Computed values

Calculations on F on O's site next to F on O's site in HfO2 in Pca21 (charge -1, spin 1/2, on the O site with 3 Hf at a mean 2.10 Å and the O site with 4 Hf at a mean 2.18 Å, about C1 symmetry, nucleus: Hf with 6 O at 2.07 to 2.42 Å, with the most spin) with DD-PBE0 on HSE06 geometries (remark: hardly checked against measurements for such a metal; this charge is never the stable one; the electron may be partly the host's own; the orbital term is left out, and may be large; the isotropic part lacks core polarization) yield an isotropic hyperfine coupling constant of ¹⁷⁷Hf of -2.79 MHz and a ¹⁷⁷Hf anisotropic hyperfine parameter b (A∥ = a + 2b) of 4.41 MHz.